DFT results

When Ga2Al3P3As2 in Imm2, No. 44 is calculated with hybrid DFT (HSE06) (remark: doubtful: it includes the strain energy of another functional's geometry), the formation enthalpy is -0.60 eV/atom.
When Mg4InGaNb2N8 in Pm is calculated with DFT (r2SCAN), the formation enthalpy is -0.97 eV/atom.
We ran PET-MAD-S 1.6 (machine-learned potential) on CdPb4S2Se3 in Imm2 and found that its formation enthalpy is -0.49 eV/atom.
When ZrMoS4 in Pmmn, No. 59 is calculated with optB88-vdW, the formation enthalpy is -1.38 eV/atom.
We ran DFT (r2SCAN) on Sn5C2Si3 in R3m, No. 160 and found that its formation enthalpy is 0.83 eV/atom.
We ran PET-OMat-S (machine-learned potential) on Zr2RuIn in P4/mmm and found that its formation enthalpy is -0.42 eV/atom.
We ran DFT-PBEsol on Ga3Al3N2As4 in P3m1, No. 156 and found that its formation enthalpy is -0.21 eV/atom.
When CsSnP in R3m, No. 160 is calculated with DFT (r2SCAN), the formation enthalpy is -0.41 eV/atom.
We ran SOGGA on Cd2Sn3O8 in C2/m, No. 12 (remark: doubtful: it includes the strain energy of another functional's geometry) and found that its formation enthalpy is -1.53 eV/atom.
We ran SevenNet-0 (machine-learned potential) on SrAuGe3 in I4mm, No. 107 and found that its formation enthalpy is -0.43 eV/atom.
When CsK3Au2As2 in Pm, No. 6 is calculated with DFT (r2SCAN), the formation enthalpy is -0.61 eV/atom.
We ran DFT (r2SCAN) on InAl2NP2 in I-4m2, No. 119 and found that its formation enthalpy is -0.60 eV/atom.
We ran DFT (r2SCAN) on Mo2Ag2Cu in I4mm and found that its formation enthalpy is 0.43 eV/atom.
We ran r²SCAN-L on CsLi2TeI in I4mm, No. 107 and found that its formation enthalpy is -1.38 eV/atom.
When RbAgInF6 in C2, No. 5 is calculated with hybrid DFT (HSE06), the formation enthalpy is -2.13 eV/atom.
We ran r²SCAN+rVV10 on Ba2PbF6 in Immm, No. 71 and found that its formation enthalpy is -3.67 eV/atom.
We ran AM05 on TiNiCuSi2 in I-4m2, No. 119 and found that its formation enthalpy is -0.57 eV/atom.
When CaMgAg4Se8 in I-4, No. 82 is calculated with DFT-PBEsol, the formation enthalpy is -0.38 eV/atom.
When P2Se5 in Fdd2 is calculated with DFT (r2SCAN), the formation enthalpy is 0.00 eV/atom.
When NbPt2 in Immm, No. 71 is calculated with optB88-vdW, the formation enthalpy is -0.71 eV/atom.
We ran rev-vdW-DF2 on HfNbTi2C4 in Pmm2, No. 25 and found that its formation enthalpy is -0.91 eV/atom.
We ran rSCAN on SrAg2Se2 in I4/mmm (remark: doubtful: it includes the strain energy of another functional's geometry) and found that its formation enthalpy is -0.93 eV/atom.
We ran RPA@r²SCAN on HgSiSbH in P3m1, No. 156 and found that its formation enthalpy is 0.15 eV/atom.
We ran DFT-PBEsol on BaIr2Cu in R3m and found that its formation enthalpy is -0.09 eV/atom.
When Ta4Rh4Ga2BiSb in I-4, No. 82 is calculated with DFT (r2SCAN), the formation enthalpy is -0.46 eV/atom.
We ran DFT-PBEsol on ZrNb2Pt in P42/mmc and found that its formation enthalpy is -0.48 eV/atom.
When ScPSe3 in P2_1/m, No. 11 is calculated with PET-OMAD-S+D3(BJ) (machine-learned potential), the formation enthalpy is -0.82 eV/atom.
When Sn5SSe3Te in I4mm, No. 107 is calculated with SOGGA, the formation enthalpy is -0.39 eV/atom.
When SrYPt2Ga2 in P-3m1, No. 164 is calculated with DFT-PBEsol, the formation enthalpy is -0.95 eV/atom.
When CrB-type YGe is calculated with DFT (LDA) (remark: doubtful: it includes the strain energy of another functional's geometry), the formation enthalpy is -0.98 eV/atom.
When PbN3Cl in P21/m is calculated with DFT (LDA) (remark: doubtful: it includes the strain energy of another functional's geometry), the formation enthalpy is -0.29 eV/atom.
We ran PET-OMat-S+D3(BJ) (machine-learned potential) on KHgInBr6 in P312 and found that its formation enthalpy is -1.16 eV/atom.